Computed values

Ga2MnNiZn4 (space group P4/mmm) by r2SCAN (remark: not the ground state) => density 7.535 g/cm³, mean distance to the nearest neighbour 2.616 Å, lattice constant a 4.608 Å, lattice constant c 5.340 Å, mean distance from the Mn site to its 10 nearest neighbours 2.683 Å
In2Cu2CaS5 (space group P1) by r2SCAN => density 4.033 g/cm³, mean distance to the nearest neighbour 2.392 Å, lattice constant a 6.787 Å, lattice constant b 6.801 Å, lattice constant c 10.88 Å, mean distance from the Ca site to its 4 nearest neighbours 2.715 Å